amorphous indium gallium oxide with an atomic In:Ga ratio of 1:1, In atom (with a share of the trapped electrons; neighbours O at 2.21, 2.21, 2.24 and 2.50 Å; H at 2.03 Å; nearest metal Ga at 2.71 Å; 1.71 Å from the defect) at an O vacancy with one H 2.1 Å away (charge -1; as H on metal; the missing O was bonded to 1 In and 2 Ga; the metals nearest to the vacant site are Ga at 1.4 Å, In at 1.7 Å, Ga at 2.5 Å, Ga at 3.4 Å and Ga at 3.4 Å) / DFT-r2SCAN (remark: a learned potential made the glass; the structure isn't a minimum in HSE06; metals trap two of the electrons, and in HSE06 such forms are almost never as stable as charge +1) / n$_{s}$(defect) − n$_{s}$(no defect) within the same atom's sphere 0.09
amorphous In-Ga-Zn oxide (In:Ga:Zn = 2:1:3), In atom (with a share of the trapped electrons; neighbours O at 2.08, 2.22, 2.26, 2.45 and 2.46 Å; nearest metal Zn at 2.58 Å; 4.91 Å from the defect) at interstitial H (charge -1; as a hydroxyl; nearest metals Zn at 2.4 Å, Ga at 2.4 Å, Zn at 2.4 Å, Zn at 2.7 Å and Ga at 3.1 Å) / DFT-r2SCAN (remark: a learned potential made the glass; it may ionize in a larger cell; metals trap two of the electrons, and in HSE06 such forms are almost never as stable as charge +1) / n$_{s}$(defect) − n$_{s}$(no defect) within the same atom's sphere 0.14